Simulation summary

Q: What does DFT-HSE06 give for Y₂Fe₁₇ in R-3m, #166?
A: The calculated E_gap is 0.00 eV.

Q: What does DFT-r2SCAN give for NaBiTi₂O₆ in R3, #146 (under biaxial strain of +1.2% in the (0001) plane) (remark: doubtful)?
A: The electron effective mass m* is 1.61 m_0.

Task: estimate the HSE06+D3(BJ) result for GaAlNBi in Pmn21 (+3.6% biaxial strain in the (010) plane, other dimensions held).
Answer: average DOS within approximately ±0.2 eV of the Fermi level 0.252 states/eV per atom

Q: What does DFT-HSE06 give for MgGa₂SnN₄ in Amm2, #38?
A: The median optical transition energy is 8.179 eV and the configurational energy (I-42m ordering taken as zero) is 65.86 meV atom⁻¹.